At the DFT (r2SCAN) level, LaAlTeO6 in P312 shows a density of 5.54 g cm⁻³, an E_hull (compound itself excluded from the hull) of -25 meV per atom and a cohesive energy of 5.57 eV per atom.

According to r2SCAN+rVV10, PbInSeI in Pmn2₁ has a density of 6.78 g cm⁻³, an E_hull (compound itself excluded from the hull) of 58 meV per atom and a cohesive energy of 3.00 eV per atom.

According to DFT (PBEsol), YCuZn4 in P-6m2 has a density of 7.28 g cm⁻³, an E_hull (compound itself excluded from the hull) of -1 meV per atom and a N(EF) of 0.35 per eV per atom.

At the DFT (r2SCAN) level, LiNbO3-type ZnSnO₃ in R3c shows a density of 6.86 g cm⁻³, an E_hull (compound itself excluded from the hull) of 32 meV per atom and a cohesive energy of 4.39 eV per atom.

According to DFT (r2SCAN), BaGa₂Al₂Se₇ in Pmn2₁ has a density of 4.58 g cm⁻³, an E_hull (compound itself excluded from the hull) of 21 meV per atom and a cohesive energy of 3.88 eV per atom.

According to r2SCAN+rVV10, MgGa2SiAs4 in P2221 has a density of 4.46 g cm⁻³, an E_hull (compound itself excluded from the hull) of 34 meV per atom and a cohesive energy of 3.51 eV per atom.

According to r2SCAN+rVV10, NaAcS₂ in R3̄m has a density of 4.84 g cm⁻³, an E_hull (compound itself excluded from the hull) of 6 meV per atom and a cohesive energy of 4.89 eV per atom.

At the r2SCAN+rVV10 level, Zn₃InNS₃ in R3m shows a density of 4.79 g cm⁻³, an E_hull (compound itself excluded from the hull) of 37 meV per atom and a cohesive energy of 3.45 eV per atom.

According to r2SCAN+D4, Bi₂HgSe₂S₂ in R3̄m has a density of 7.66 g cm⁻³ and an E_hull (compound itself excluded from the hull) of 53 meV per atom.

According to DFT (r2SCAN), MgCd₂P₂ in P3̄m1 has a density of 5.01 g cm⁻³, an E_hull (compound itself excluded from the hull) of 59 meV per atom and a cohesive energy of 2.44 eV per atom.

According to DFT (PBEsol), Ti₂Ge in I4/mmm has a density of 5.93 g cm⁻³, an E_hull (compound itself excluded from the hull) of 32 meV per atom and a N(EF) of 0.96 per eV per atom.

According to DFT (r2SCAN), LiCa₃Al₆O₁₂ in P6₃mc has a density of 2.12 g cm⁻³, an E_hull (compound itself excluded from the hull) of 120 meV per atom, a cohesive energy of 5.97 eV per atom and a N(EF) of 0.03 per eV per atom.

According to r2SCAN+rVV10, Cu2CdGeTeSe3 in Cm has a density of 5.84 g cm⁻³, an E_hull (compound itself excluded from the hull) of 18 meV per atom and a cohesive energy of 3.36 eV per atom.

According to DFT (r2SCAN), Ir3Ge2 in P-3m1 has a density of 15.65 g cm⁻³, an E_hull (compound itself excluded from the hull) of 94 meV per atom, a cohesive energy of 6.00 eV per atom and a N(EF) of 0.22 per eV per atom.

Experiment gives Pb2Fe2Si2O9 (Pbcn) a density of 6.3 g/cm³ (melanotekite, X-ray density, pure Fe end member). At the r2SCAN+U level, Pb₂Fe₂Si₂O₉ in Pbcn shows a density of 6.18 g cm⁻³ and an E_hull (compound itself excluded from the hull) of 0 meV per atom.

At the DFT (r2SCAN) level, ScAl₂V₈(BO₃)₁₁ in R32 shows a density of 3.93 g cm⁻³, an E_hull (compound itself excluded from the hull) of 11 meV per atom and a cohesive energy of 6.57 eV per atom.

According to DFT (r2SCAN), Pd₆PH₂ in P222₁ has a density of 10.02 g cm⁻³, an E_hull (compound itself excluded from the hull) of 26 meV per atom, a cohesive energy of 3.89 eV per atom and a N(EF) of 0.33 per eV per atom.

According to DFT (r2SCAN), Zr₃ON₃ in I4̄3m has a density of 5.72 g cm⁻³, an E_hull (compound itself excluded from the hull) of 106 meV per atom, a cohesive energy of 7.07 eV per atom and a N(EF) of 0.17 per eV per atom.

According to DFT (r2SCAN), Al₂SbTe in P4/mmm has a density of 5.22 g cm⁻³, an E_hull (compound itself excluded from the hull) of 245 meV per atom, a cohesive energy of 3.13 eV per atom and a N(EF) of 0.23 per eV per atom.

According to DFT (r2SCAN), Fe3Al2Si3 in P-1 has a density of 5.31 g cm⁻³, an E_hull (compound itself excluded from the hull) of -14 meV per atom and a cohesive energy of 4.69 eV per atom.

According to DFT (r2SCAN), TiMoN2 in Pmmn has a density of 7.39 g cm⁻³, an E_hull (compound itself excluded from the hull) of 51 meV per atom, a cohesive energy of 6.17 eV per atom and a N(EF) of 0.17 per eV per atom.

At the DFT (r2SCAN) level, Li₆CaSn₂Bi in Immm shows a density of 3.73 g cm⁻³, an E_hull (compound itself excluded from the hull) of 197 meV per atom, a cohesive energy of 2.43 eV per atom and a N(EF) of 0.64 per eV per atom.

According to DFT (r2SCAN), BiNi2O4 in Fd-3m has a density of 7.76 g cm⁻³, an E_hull (compound itself excluded from the hull) of 87 meV per atom, a cohesive energy of 4.38 eV per atom and a N(EF) of 0.31 per eV per atom.

At the DFT (r2SCAN) level, PdScTe in Pnma shows a density of 7.65 g cm⁻³, an E_hull (compound itself excluded from the hull) of 329 meV per atom, a cohesive energy of 4.32 eV per atom and a N(EF) of 0.69 per eV per atom.